Computed values

crystal	space group	case	theory	remark	result
TlFeSe<sub>2</sub>	#12	-1% uniaxial strain along [010]	DFT-HSE06	not the ground state; doubtful	total energy per atom referenced to zero strain 0.644 meV per atom; uniaxial tensile stress (negative in compression) -0.766 GPa
KBaP	#216	-1.2% biaxial strain in the (110) plane	PET-MAD-S 1.6 (machine-learned potential)	-	total energy per atom referenced to zero strain 1.488 meV per atom; average in-plane stress (σ<sub>xx</sub> + σ<sub>yy</sub>)/2 (tensile > 0) -0.538 GPa